Simulation summary

[r²SCAN] CaBeGe (space group P-6m2): average volume per atom = 19 Å^3/atom
[r²SCAN] NaNi3ScO5 (space group P2/m): average volume per atom = 10 Å^3/atom
[r²SCAN] CaLu3HfN5 (space group Cm): average volume per atom = 13 Å^3/atom
[r2SCAN+U] CuMnBr4 (space group P2/m): average volume per atom = 27 Å^3/atom
[r2SCAN+rVV10] Li2GeTeO6 (space group R3): average volume per atom = 9 Å^3/atom
[r²SCAN] KLaCo2O6 (space group C2/c): average volume per atom = 16 Å^3/atom
[r²SCAN] KScMo2O8 (potassium scandium double molybdate) (space group P-3m1): average volume per atom = 17 Å^3/atom
[r²SCAN] Mn4As3O (space group Pm): average volume per atom = 17 Å^3/atom
[r²SCAN] MnOsSi (space group Pnma): average volume per atom = 14 Å^3/atom
[r2SCAN+rVV10] ilmenite-type NiMnO3: average volume per atom = 9 Å^3/atom
[r2SCAN+U] CaCoMnO5 (space group P-1): average volume per atom = 11 Å^3/atom
[r²SCAN] LaYOs4P4 (space group Cmmm): average volume per atom = 17 Å^3/atom
[r2SCAN+rVV10] Cs3VF6 (space group I4/m): average volume per atom = 20 Å^3/atom
[r2SCAN+rVV10] KBaAu3Sb2 (space group R-3m): average volume per atom = 30 Å^3/atom
[r²SCAN] SrCuP (space group P63/mmc): average volume per atom = 21 Å^3/atom
[r2SCAN+U+rVV10] KTiCl3 (space group C2/c): average volume per atom = 25 Å^3/atom